Computed values

Pt4Co4Ga [I4/mmm]; r²SCAN; E_f -0.20 eV/atom
YNi2 [Fd-3m]; r²SCAN (remark: without LO-TO splitting); highest optical phonon frequency at Γ 251 1/cm
CoRh3Bi4P4 [P1], -3% biaxial strain in the (100) plane, other dimensions held; r²SCAN (remark: doubtful); elastic strain energy 34.66 meV per atom
Pb3Zn2Te5 [R-3m]; PET-MAD-S 1.6 (machine-learned potential); atomic volume 30.0 Å³ per atom
Hf3Ga2 [P4/mbm], (001) plane strained biaxially by +1%; HISS; atomic volume 19.2 Å³ per atom
In2TiF6 [P-3m1]; PET-MAD-S 1.6 (machine-learned potential) (remark: without LO-TO splitting); highest optical phonon frequency at Γ 570 1/cm
Y4PdO7 [C2/m]; PBEsol (remark: doubtful); reciprocal of the direction-averaged inverse hole effective mass 1.424 m₀
LiSeAsS [Cm], (100) plane strained biaxially by +1%; GAM (remark: doubtful); reciprocal of the direction-averaged inverse hole effective mass 0.189 m₀